Computed values

## CaYAg2Ga4 (#38)
DFT-LDA results
remark: doubtful: it includes the strain energy of another functional's geometry
heat of formation: -0.50 eV per atom

## CaSi2 (P4332)
HSE results
heat of formation: -0.32 eV per atom
measured: CaSi2 (R-3m): formation enthalpy -151 kJ/mol

## Mg3Sc2Ru (#123)
DFT-LDA results
heat of formation: -0.27 eV per atom

## SrGaSi (I41md)
HSE results
remark: doubtful: it includes the strain energy of another functional's geometry
heat of formation: -0.43 eV per atom

## Ga3AlN3As (#8)
RPA@r²SCAN results
heat of formation: -0.52 eV per atom

## V3In (#223)
r²SCAN results
heat of formation: 0.11 eV per atom

## Cu10CoNi (#139)
PET-OMat-S (machine-learned potential) results
heat of formation: 0.05 eV per atom

## NaGaSi (#194)
rSCAN results
heat of formation: -0.11 eV per atom

## W3MoAl2C2 (#156)
TM results
remark: doubtful: it includes the strain energy of another functional's geometry
heat of formation: -0.06 eV per atom

## CsTlCu2Br3Cl (P1)
GGA-PBEsol results
heat of formation: -0.87 eV per atom

## PbSn4Se5 (#12)
GGA-PBEsol results
heat of formation: -0.47 eV per atom

## Ta3B2S (#194)
r²SCAN results
heat of formation: -0.85 eV per atom